* Rb2SbBr6 (Fm-3m): DFT-PBEsol DOS near EF (about ±0.2 eV) 0.319 states/eV per atom
* MnFePtPd5 (Pmmm), on the lattice of MnFePtNi5: DFT (LDA) DOS near EF (about ±0.2 eV) 0.733 states/eV per atom, spin polarisation in the vicinity of the Fermi level 0.19 %, maximum site-projected spin moment 3.359 μ_B
* Cu2CrSnS4 (I-42m): DFT-PBE DOS near EF (about ±0.2 eV) 0.383 states/eV per atom, spin polarisation in the vicinity of the Fermi level 73.90 %, maximum site-projected spin moment 2.284 μ_B
* RuCoAl2 (P4/mmm): DFT-PBEsol DOS near EF (about ±0.2 eV) 0.569 states/eV per atom, mean magnitude of the group velocity on the Fermi surface 3.838 10⁵ m/s
* PbTiSe3 (R3m): rev-vdW-DF2 DOS near EF (about ±0.2 eV) 0.418 states/eV per atom
* BaTaO3 (Pm-3m), -3% biaxial strain in the (001) plane: DFT-PBE DOS near EF (about ±0.2 eV) 0.220 states/eV per atom
* Sr2TiRuO6 (P4/mmm), at 1.5 GPa: TPSS DOS near EF (about ±0.2 eV) 0.309 states/eV per atom, spin polarisation in the vicinity of the Fermi level 21.54 %, maximum site-projected spin moment 0.790 μ_B
* ReSSe (P-6m2): r²SCAN+rVV10 DOS near EF (about ±0.2 eV) 0.825 states/eV per atom
* HfZrCN (P2/m), -1% uniaxial strain parallel to [001]: DFT-PBEsol DOS near EF (about ±0.2 eV) 0.251 states/eV per atom, strain energy per atom 1.856 meV atom⁻¹, uniaxial stress (tension positive) -4.497 GPa
* Zr2N (P42/mnm), +1.2% uniaxial strain parallel to [001]: DFT-PBEsol DOS near EF (about ±0.2 eV) 0.521 states/eV per atom, strain energy per atom 2.197 meV atom⁻¹, uniaxial stress (tension positive) 3.820 GPa
* GeSiCSn (P3m1): rev-vdW-DF2 DOS near EF (about ±0.2 eV) 0.442 states/eV per atom, mean magnitude of the group velocity on the Fermi surface 7.353 10⁵ m/s
* gallium arsenide (GaAs) (P63/mmc), at 1.5 GPa: rev-vdW-DF2 DOS near EF (about ±0.2 eV) 0.245 states/eV per atom, mean magnitude of the group velocity on the Fermi surface 5.583 10⁵ m/s
* WGa2B2 (Imm2), on the lattice of CrGa2B2: DFT-PBE (remark: doubtful) DOS near EF (about ±0.2 eV) 0.056 states/eV per atom
* TaMo (P4/nmm): optB88-vdW DOS near EF (about ±0.2 eV) 0.595 states/eV per atom, mean magnitude of the group velocity on the Fermi surface 7.227 10⁵ m/s
* Hf3Nb2 (P3m1): DFT (LDA) DOS near EF (about ±0.2 eV) 1.369 states/eV per atom
* In2SbBr (P-6m2), at 1 GPa: PBE+D4 DOS near EF (about ±0.2 eV) 0.332 states/eV per atom
* NiFe (P-6m2): DFT-PBEsol (remark: doubtful) DOS near EF (about ±0.2 eV) 0.865 states/eV per atom
* SnWTe4 (P2/m): DFT-PBEsol DOS near EF (about ±0.2 eV) 0.527 states/eV per atom
* TiLaO3 (R-3): DFT-PBEsol DOS near EF (about ±0.2 eV) 0.501 states/eV per atom, spin polarisation in the vicinity of the Fermi level 95.36 %, maximum site-projected spin moment 0.730 μ_B; vs experimental value: TiLaO3 (orthorhombic, Pnma): ordered moment = 0.46 μB (for Ti)
* GeSiP2Cl2 (Pmm2): PBE+D3(BJ) DOS near EF (about ±0.2 eV) 0.379 states/eV per atom
* TaW2 (I4/mmm): DFT-PBE DOS near EF (about ±0.2 eV) 0.388 states/eV per atom, mean magnitude of the group velocity on the Fermi surface 7.639 10⁵ m/s
* ZrNbN2 (P-6m2), ε = +4.5% along [11-20], all other strain components zero: PW91 DOS near EF (about ±0.2 eV) 0.456 states/eV per atom, mean magnitude of the group velocity on the Fermi surface 4.018 10⁵ m/s
* MgEr (Pm-3m): DFT-r2SCAN DOS near EF (about ±0.2 eV) 2.070 states/eV per atom, mean magnitude of the group velocity on the Fermi surface 1.885 10⁵ m/s, spin polarisation in the vicinity of the Fermi level -46.94 %, maximum site-projected spin moment 2.778 μ_B
* LuTaPtZn (P4mm), keeping the ScTaPtZn lattice: PW91 DOS near EF (about ±0.2 eV) 0.664 states/eV per atom, mean magnitude of the group velocity on the Fermi surface 3.888 10⁵ m/s
* tin antimonide (SnSb) (P6/mmm): SCAN DOS near EF (about ±0.2 eV) 0.482 states/eV per atom, mean magnitude of the group velocity on the Fermi surface 14.29 10⁵ m/s
* ReSeTe, two-dimensional crystal: DFT-PBEsol DOS near EF (about ±0.2 eV) 0.828 states/eV per atom
* PtGaAl (R-3m): DFT-PBEsol DOS near EF (about ±0.2 eV) 0.376 states/eV per atom
* KLaTa2O6 (P4/mmm), on the lattice of KLaV2O6: DFT-r2SCAN DOS near EF (about ±0.2 eV) 0.247 states/eV per atom
* Fe6GaBi (P-6m2): DFT-PBE (remark: doubtful) DOS near EF (about ±0.2 eV) 0.631 states/eV per atom, spin polarisation in the vicinity of the Fermi level -17.33 %
* NbTe2, sheet: DFT-PBE DOS near EF (about ±0.2 eV) 0.764 states/eV per atom
* FeB-type YNi: DFT-PBEsol DOS near EF (about ±0.2 eV) 0.742 states/eV per atom
* CuZnO2 (P3m1): DFT-PBEsol DOS near EF (about ±0.2 eV) 0.659 states/eV per atom, mean magnitude of the group velocity on the Fermi surface 2.167 10⁵ m/s